Ni2GeSi in P21/m was studied in r²SCAN (remark: doubtful: it includes the strain energy of another functional's geometry), where its enthalpy of formation equals -0.37 eV atom⁻¹.